{"formula": "Ag1 Sc1 Te2", "sg": "P3m1, no. 156", "xc": "r²SCAN+rVV10", "net moment [μB per atom]": 0.00}
{"formula": "Cr4 Ge1 O18 Ti5", "sg": "P1, no. 1", "xc": "HSEsol, of the electrons alone, at long wavelengths", "refractive index": 2.296, "birefringence": 0.148}
{"formula": "Mn4AlSi3", "sg": "R3", "xc": "r2SCAN", "largest atomic moment [μB]": 2.49, "magnetisation [T]": 1.07, "size of the spin polarisation at Fermi level [%]": 71, "lead of parallel spins over the best other order [meV per magnetic atom]": 32}
{"formula": "Na2 Ni1 O4 Pb1", "sg": "P4₁22, no. 91", "case": "temperature: 300", "xc": "r²SCAN+U", "remark": "without scattering by spins", "lattice thermal conductivity in its best direction at 300 K by the Boltzmann equation in r2SCAN+U [W/(m K)]": 5.57, "mean lattice thermal conductivity with one isotope of each element at 300 K by the Boltzmann equation in r2SCAN+U [W/(m K)]": 4.80, "lattice thermal conductivity along a at 300 K by the Boltzmann equation in r2SCAN+U [W/(m K)]": 4.39, "lattice thermal conductivity along b at 300 K by the Boltzmann equation in r2SCAN+U [W/(m K)]": 4.39, "lattice thermal conductivity along c at 300 K by the Boltzmann equation in r2SCAN+U [W/(m K)]": 5.57}